Computed values

Compound, Symmetry, System, expt., Method, Remark, γ_surf [J/m²]
Co3Cu2, #12, "(001) slab, 7.9 Å thick film", -, DFT-PBEsol, -, 2.37
KNi2Se2, #139, "(100) slab, 5.8 Å thick film", -, DFT-PBEsol, -, 0.52
wurtzite BeO, -, "(11-20) slab, 8.1 Å thick film", -, MACE-MPA-0 (machine-learned potential), -, 1.50
LuInO3, R-3, "(10-11) surface, 9.2 Å film", -, DFT-PBEsol, -, 1.80
WMo, #74, "(001) slab, 8.9 Å thick film", -, DFT (r2SCAN), -, 3.28
C54 TiSi2, #70, "(001) slab, 10.7 Å thick film", -, DFT (r2SCAN), doubtful: it includes the strain energy of another functional's geometry, 2.01
TiN, -, "(110) slab, 5.9 Å thick film", -, DFT-PBEsol, -, 3.05
wurtzite GaP, #186, "(11-20) slab, 5.8 Å thick film", "GaP (zinc-blende, F-43m): surface energy 1.9 J/m² ((110) face)", PBEsol+D3(BJ), -, 1.10